Formula, Space group, Case, Theory, Remark, Result
Pd2Se3S, Pc, at 1 GPa, LDA, -, N(E) within ~0.4 eV of E_F 0.311 states/eV per atom
Ir3CuAl12, Pmm2, -, LDA, -, N(E) within ~0.4 eV of E_F 0.274 states/eV per atom
Sc2Bi2AsCl, P3m1, on the lattice of Lu2Bi2AsCl, r²SCAN+rVV10, -, N(E) within ~0.4 eV of E_F 0.687 states/eV per atom
InB2As3, Cmc21, at 16 GPa, LAK, -, N(E) within ~0.4 eV of E_F 0.186 states/eV per atom
V2WN3, P-62c, -, PBEsol, doubtful, N(E) within ~0.4 eV of E_F 0.362 states/eV per atom
TaNbN2, Imm2, Imm2 order with 58% unlike pairs, PBE, -, N(E) within ~0.4 eV of E_F 0.092 states/eV per atom
Zr4Hf3N7, C2/m, +2% biaxial strain in the (001) plane, r²SCAN+rVV10, -, N(E) within ~0.4 eV of E_F 0.291 states/eV per atom
Pb2Si4C5Ge, P3m1, -, rev-vdW-DF2, -, N(E) within ~0.4 eV of E_F 0.145 states/eV per atom
Hf2WMo3N6, P3m1, at 3 GPa, r2SCAN, -, N(E) within ~0.4 eV of E_F 0.381 states/eV per atom
As3Ga3N4Sb2, P3m1, on the lattice of In3Ga3N4Sb2, LDA, -, N(E) within ~0.4 eV of E_F 0.331 states/eV per atom
TaMo3S8, P-6m2, -, optB88-vdW, -, N(E) within ~0.4 eV of E_F 0.177 states/eV per atom
W3Zr4MoSi8, Pm, -, LDA, -, N(E) within ~0.4 eV of E_F 0.565 states/eV per atom
Ti3Nb3Al2C4, P3m1, -, LDA, -, N(E) within ~0.4 eV of E_F 0.324 states/eV per atom
TaTiN2, P-6, -, PBE, -, N(E) within ~0.4 eV of E_F 0.369 states/eV per atom
Si8CGe7, Amm2, +1% uniaxial strain along [100], PBEsol, -, N(E) within ~0.4 eV of E_F 0.084 states/eV per atom; ΔE vs. the undeformed cell 0.755 meV atom⁻¹; uniaxial stress σ (positive in tension) 1.288 GPa
CuGaSi, P42/mmc, -, revPBE, doubtful, N(E) within ~0.4 eV of E_F 0.316 states/eV per atom